Calculated properties

rev-vdW-DF2 run on AlH2(N(CH3)3)* → AlH(N(CH3)3)* + H* on Rh(111) finished: d(Al–H) at the transition state for the bond being cleaved = 2.45 Å, imaginary frequency of the transition state (magnitude, rigid slab) = 395 1/cm, q_Bader(ads) at the TS = 1.51 e
rev-vdW-DF2 run on AlH(CH3)2Cl* → Al(CH3)2Cl* + H* on the Al-terminated RuAl(100) surface finished: d(Al–H) at the transition state for the bond being cleaved = 3.22 Å, imaginary frequency of the transition state (magnitude, rigid slab) = 137 1/cm, q_Bader(ads) at the TS = -1.14 e, zero-point vibrational energy correction to the forward reaction barrier = -0.08 eV
rev-vdW-DF2 run on AlH* → Al* + H* on Cu(111) finished: d(Al–H) at the transition state for the bond being cleaved = 1.94 Å, imaginary frequency of the transition state (magnitude, rigid slab) = 265 1/cm, q_Bader(ads) at the TS = 0.52 e, zero-point vibrational energy correction to the forward reaction barrier = -0.05 eV
rev-vdW-DF2 run on the reaction AlH(CH3)I* → Al(CH3)I* + H* on Al-terminated Al3Ta(110) finished: d(Al–H) at the transition state for the bond being cleaved = 2.50 Å, imaginary frequency of the transition state (magnitude, rigid slab) = 348 1/cm, q_Bader(ads) at the TS = -0.98 e, zero-point vibrational energy correction to the forward reaction barrier = -0.06 eV
rev-vdW-DF2 run on the reaction AlH(CH3)2* → Al(CH3)2* + H* on Al/Sc-terminated Al3Sc(111) finished: d(Al–H) at the transition state for the bond being cleaved = 2.07 Å, imaginary frequency of the transition state (magnitude, rigid slab) = 64 1/cm, q_Bader(ads) at the TS = -0.76 e, zero-point vibrational energy correction to the forward reaction barrier = -0.02 eV
rev-vdW-DF2 run on reaction AlH(hfac)* → Al(hfac)* + H* on Ru(0001), hfac: hexafluoroacetylacetonate finished: d(Al–H) at the transition state for the bond being cleaved = 2.03 Å, imaginary frequency of the transition state (magnitude, rigid slab) = 338 1/cm, q_Bader(ads) at the TS = -0.30 e, zero-point vibrational energy correction to the forward reaction barrier = -0.04 eV
rev-vdW-DF2 run on reaction AlH3(N(CH3)3)* → AlH2(N(CH3)3)* + H* on Al/Ni-terminated NiAl(110) precovered with 8.5 CO per nm², A = 0.94 nm² (remark: the saddle has no imaginary mode on a rigid slab; the layer rearranges into a higher form than its reference, and a lower one may exist) finished: d(Al–H) at the transition state for the bond being cleaved = 1.96 Å, q_Bader(ads) at the TS = 0.25 e, zero-point vibrational energy correction to the forward reaction barrier = -0.01 eV
rev-vdW-DF2 run on surface dissociation step AlH3F* + * → AlH2F* + H* on Al/Rh-terminated RhAl(110) finished: d(Al–H) at the transition state for the bond being cleaved = 2.60 Å, imaginary frequency of the transition state (magnitude, rigid slab) = 332 1/cm, q_Bader(ads) at the TS = -0.12 e, zero-point vibrational energy correction to the forward reaction barrier = -0.05 eV
rev-vdW-DF2 run on surface dissociation step AlH(CH2CHCH2)* + * → Al(CH2CHCH2)* + H* on Al/Co-terminated CoAl(110) finished: d(Al–H) at the transition state for the bond being cleaved = 2.36 Å, imaginary frequency of the transition state (magnitude, rigid slab) = 330 1/cm, q_Bader(ads) at the TS = 0.15 e, zero-point vibrational energy correction to the forward reaction barrier = -0.04 eV
rev-vdW-DF2 run on the reaction AlH(hfac)* → Al(hfac)* + H* on Al-terminated θ-CuAl2(001), hfac: hexafluoroacetylacetonate (remark: the saddle has no imaginary mode on a rigid slab) finished: d(Al–H) at the transition state for the bond being cleaved = 3.30 Å, q_Bader(ads) at the TS = -2.22 e, zero-point vibrational energy correction to the forward reaction barrier = -0.03 eV
rev-vdW-DF2 run on elementary step *Ir(CO)3 + *AlH3Cl → *IrH(CO)3 + *AlH2Cl on the Ir(111) surface (remark: an earlier saddle may be higher) finished: d(Al–H) at the transition state for the bond being cleaved = 3.12 Å, iridium-hydrogen distance in the activated complex (bond being formed) = 2.00 Å, imaginary frequency of the transition state (magnitude, rigid slab) = 421 1/cm, q_Bader(ads) at the TS = 1.02 e, zero-point vibrational energy correction to the forward reaction barrier = -0.06 eV